Calculated properties

rhombohedral ordered GaP0.2As0.8 in R-3m, no. 166 by r2SCAN (remark: doubtful) → DOS near EF (about ±0.2 eV) 0.511 states/eV per atom
tetragonal Fe5Ni2PdPt2 in P4/mmm, no. 123 by PBEsol → DOS near EF (about ±0.2 eV) 0.717 states/eV per atom, degree of spin polarisation around EF -48.91 %, maximum spin magnetic moment on a single atom 2.765 μ_B
monoclinic AsLa4SnTe2 in P2/m, no. 10 by mBEEF → DOS near EF (about ±0.2 eV) 0.358 states/eV per atom
tetragonal NNbRu in P4/nmm, no. 129 by AM05 → DOS near EF (about ±0.2 eV) 0.707 states/eV per atom
monoclinic CrPd4Ti in C2/m, no. 12 by AM05 (remark: not the ground state) → DOS near EF (about ±0.2 eV) 0.767 states/eV per atom, degree of spin polarisation around EF 7.88 %, maximum spin magnetic moment on a single atom 2.564 μ_B
Pt2Ge3 in P63/mmc by AM05 → DOS near EF (about ±0.2 eV) 0.363 states/eV per atom
tetragonal IrNiSi in P4/nmm, no. 129 by HSEsol → DOS near EF (about ±0.2 eV) 0.570 states/eV per atom
tetragonal Al3NiRu2 in P4/mmm, no. 123, uniaxial strain ε = +1.6% along [001] by PBEsol → DOS near EF (about ±0.2 eV) 0.553 states/eV per atom, energy relative to the unstrained structure 2.290 meV/atom, σ (uniaxial, tension positive) 3.925 GPa
hexagonal Al3Co in P63/mmc, no. 194 by HSE06 → DOS near EF (about ±0.2 eV) 0.139 states/eV per atom
rhombohedral Cd2Se5Sn2Zn in R3m, no. 160, under an applied pressure of 1.5 GPa by PBEsol → DOS near EF (about ±0.2 eV) 0.115 states/eV per atom
orthorhombic AgCoCuSn in Pmmm, no. 47, +1.5% [010]/[100] shear strain by LAK → DOS near EF (about ±0.2 eV) 0.701 states/eV per atom, Fermi-surface average of vF 3.439 10⁵ m/s, energy relative to the unstrained structure 0.918 meV/atom, shear stress 1.222 GPa
HfNiGe2 in Pmn21 by PBEsol → DOS near EF (about ±0.2 eV) 0.386 states/eV per atom